silicon, substitutional cadmium impurity (CdSi), charge +1, spin 3/2, about Td symmetry, nucleus: Si with 4 Si at 2.35 to 2.36 Å, 5.97 Å from the atom with the most spin, mean of 12 alike
functional: hybrid DFT (HSE06)
remark: the isotropic part lacks core polarization
eigenvalue of A(²⁹Si) closest to zero: -2.64 MHz
²⁹Si principal hyperfine coupling constant (intermediate in magnitude): -2.73 MHz
²⁹Si principal hyperfine coupling constant of largest magnitude: -7.91 MHz

anatase TiO2(001) with a terminal hydroxyl coverage of 4.7 OH/nm², reaction O-H* + MoO2Cl2 → O-MoO2Cl* + HCl (first ligand exchange), cell cross-section 1.28 nm² parallel to the surface
functional: transition-state theory on ωB97M-V//r2SCAN+rVV10
remark: r2SCAN+rVV10 missed its lab check on barriers; the products lie above the transition state
log10 of the rate in s⁻¹ per unoccupied site for gas-phase reactant at 1 Torr crossing the barrier at 100 °C: 3.2
log10 of the rate in s⁻¹ per unoccupied site for gas-phase reactant at 1 Torr crossing the barrier at 200 °C: 2.3
log10 of the rate in s⁻¹ per unoccupied site for gas-phase reactant at 1 Torr crossing the barrier at 300 °C: 1.8
log10 of the rate in s⁻¹ per unoccupied site for gas-phase reactant at 1 Torr crossing the barrier at 400 °C: 1.5

aqueous C4H2O4²⁻, singlet; ligand, in any protonation state: maleate
functional: ωB97M-V/SMD//B3LYP-D4 with 12 explicit outer waters
avg. total IAO charge on outer H₂O: -0.60 e

amorphous InGaZnO4 of low density (5.53 g/cm³), O atom (neighbours Ga at 1.83 Å (which has 4 O), In at 2.07 Å (5 O), In at 2.27 Å (5 O); 2.6 Å from the defect) at interstitial H (charge -1; as H on metal; nearest metals In at 1.9 Å, In at 2.0 Å, In at 3.6 Å, In at 3.7 Å and In at 3.7 Å)
functional: HSE06 on r2SCAN geometries
remark: such values missed their lab check; a learned potential made the glass; usually not the lowest form at this charge
¹⁷O quadrupolar coupling constant C_Q: 3.83 MHz
η (EFG): 0.75